W2Mo2BP [P21] (+1% uniaxial strain along [100]) was studied in DFT-r2SCAN, where its longest W bond length in the first coordination shell equals 2.433 angstrom and its average strain perpendicular to the loading direction equals -0.305 %.

ordered W0.5Mo0.5 [Cmmm] was studied in DFT-PBEsol, where its longest W bond length in the first coordination shell equals 2.728 angstrom.

Within DFT-PBE, ZrWGa6 [C2/m] (biaxially strained by +2% in the (010) plane) is found to have a longest W bond length in the first coordination shell of 2.994 angstrom and a strain along the (010) plane normal of -1.548 %.

W2Mo2S3Te5 [Pm] (+0.75% uniaxial strain along [100]) was studied in r2SCAN+D3(BJ), where its longest W bond length in the first coordination shell equals 2.731 angstrom and its average strain perpendicular to the loading direction equals -0.150 %.